Calculated properties

According to r2SCAN meta-GGA, YN2 [C2/c] has a crystallographic density D$_{x}$ of 5.151 g/cc, a mean nearest-neighbour distance of 1.637 Å, a lattice parameter along the a axis of 6.058 Å, a lattice parameter b of 4.162 Å, a c-axis lattice parameter of 6.197 Å and a lattice parameter β (conventional cell) of 105.2 °.